Simulation summary

Within r²SCAN+rVV10, Fm-3m Al(100) on R-3m Ba2NF(10-14) (remark: this method failed a lab check: work of separation) is found to have a work of separation of 1.50 J/m².

RuAl(110)/CaTiO$_3$(100) was studied in r²SCAN+rVV10 (remark: this method failed a lab check: work of separation), where its work of separation equals 1.76 J/m².

HfRu(111)/CdCl$_2$(0001) was studied in r²SCAN+rVV10 (remark: this method failed a lab check: work of separation), where its work of separation equals 1.13 J/m².

Within r²SCAN+rVV10, Na$_2$MgS$_2$O$_6$(H$_2$O)$_2$ (2L) is found to have a work of separation of 0.520 J/m², an interlayer shear force constant per unit area of 21.9 GPa/nm and a van der Waals gap (nucleus to nucleus) of 1.37 Å.

Within r²SCAN+rVV10, Ta(110)/BaCu$_2$Se$_2$(100) (remark: this method failed a lab check: work of separation) is found to have a work of separation of 3.16 J/m².

GeSb$_2$Te$_4$(0001)/WS$_2$(0001) was studied in r²SCAN+rVV10, where its work of separation equals 0.279 J/m², its shortest interatomic distance across the interface equals 3.49 Å and its interfacial dipole equals -0.0765 eV.

Zr$_3$Al$_3$C$_5$(0001)/BaSiO$_3$(001) was studied in r²SCAN+rVV10 (remark: this method failed a lab check: work of separation), where its work of separation equals 1.03 J/m².

ZrGeO$_4$(001)/MgTe$_2$(100) was studied in r²SCAN+rVV10, where its work of separation equals 0.743 J/m², its shortest interatomic distance across the interface equals 2.06 Å and its interfacial dipole equals -0.605 eV.

Within r²SCAN+rVV10, I4/mmm Ca2ZnN2(001) on I4mm Pb2ZrTiO6(110) [perovskite (100)] is found to have a work of separation of 1.51 J/m², a shortest interatomic distance across the interface of 1.96 Å and an interfacial dipole of -2.51 eV.

cubic GaN(110)/LiZnP(110) was studied in r²SCAN+rVV10, where its work of separation equals 1.10 J/m², its shortest interatomic distance across the interface equals 1.96 Å and its interfacial dipole equals 0.498 eV.

CoCr$_2$O$_4$(111)/4H SiC(10$\bar{1}$0) was studied in r²SCAN+rVV10, where its work of separation equals 2.63 J/m², its shortest interatomic distance across the interface equals 1.56 Å and its interfacial dipole equals -0.482 eV.

Within r²SCAN+rVV10, Pt(110)/CoGa(110) is found to have a work of separation of 4.13 J/m², a shortest interatomic distance across the interface of 2.56 Å and a work function of the film minus that of the substrate of 0.392 eV.